## rhombohedral MgCdZn3S5 (#160)
HSE06 results
calculated lowest direct bandgap: 2.900 eV